Computed values

[r2SCAN meta-GGA] CaIr (P63/mmc, No. 194): imaginary dielectric function ε2 (interband only) at 3 eV = 6.0, imaginary dielectric function ε2 (interband only) at 5 eV = 7.8